{"compound": "GaN (gallium nitride)", "space_group": "P63mc", "system": "primary Ga recoil, wurtzite phase, 42.8 eV PKA bonded to 4 N, 192 atoms, T = 0 K, launched ~3° off [0001] and 3° off the vector to a bonded neighbor, aimed to miss the N atom 1.9 Å ahead by 0.1 Å, one MD run", "method": "r2SCAN molecular dynamics", "potential energy relative to the perfect crystal at 5.17 fs [eV]": 5.29, "potential energy relative to the perfect crystal at 8.34 fs [eV]": 10.57, "potential energy relative to the perfect crystal at 11.91 fs [eV]": 9.17, "potential energy relative to the perfect crystal at 17.6 fs [eV]": 16.49, "potential energy relative to the perfect crystal at 25.89 fs [eV]": 21.17, "potential energy relative to the perfect crystal at 38.15 fs [eV]": 20.33}